Task: estimate the DFT (r2SCAN) result for CaSi<sub>3</sub> in I4/mmm.
Answer: interband ε<sub>2</sub> at 3 eV 19 and interband ε<sub>2</sub> at 5 eV 7.9

Q: What does DFT (r2SCAN) give for Pt<sub>2</sub>Ir<sub>2</sub>La<sub>5</sub> in Cmce?
A: The interband ε<sub>2</sub> at 3 eV is 14 and the interband ε<sub>2</sub> at 5 eV is 8.5.